Simulation summary

NaZnSnSb (P212121, orthorhombic) | DFT-r2SCAN | crystal density 5.15 g/cm^3 | decomposition energy (negative if stable) 63 meV per atom | E_coh 2.34 eV per atom
La4YbSi3O13 (P63, hexagonal) | DFT-r2SCAN | crystal density 5.86 g/cm^3 | decomposition energy (negative if stable) -29 meV per atom | E_coh 6.82 eV per atom
MgInAlSnSb4 (I-4, tetragonal), wavelength: 850, thickness: 1000, diameter: 20, bias: 1, gap: HSE06, bands: hse06 | a photodiode's simulation (drift-diffusion, with HSE06's gap and carriers and r²SCAN's spectrum) | bandwidth (BW) as a photodiode 41.91 GHz | QE (λ = 850 nm) 98 % | η × f_3dB 41.00 GHz | photodiode saturation current density 4006.0 A/cm²
CuFe2S3 (Cmc21, orthorhombic), gap: HSE06, wavelength: 193, period: 100, width: 30, height: 150 | Meep, on r²SCAN | WGP ER (λ = 193 nm) 36.4 dB | wire-grid polarizer transmittance at 193 nm 28 %